Compound & Symmetry & System & Theory & Result \\
\hline
hexagonal WC & P-6m2 & +6.75% shear strain between [0001] and [11-20] & TM & D(E) averaged from about 0.2 eV below to about 0.2 eV above E$_F$ 0.150 states/eV per atom; average Fermi velocity 5.115 10⁵ m/s; total energy per atom referenced to zero strain 47.13 meV/atom; shear stress τ 21.26 GPa \\
La2PdCu & Amm2 & - & HSE06 hybrid DFT & D(E) averaged from about 0.2 eV below to about 0.2 eV above E$_F$ 0.772 states/eV per atom; average Fermi velocity 3.774 10⁵ m/s \\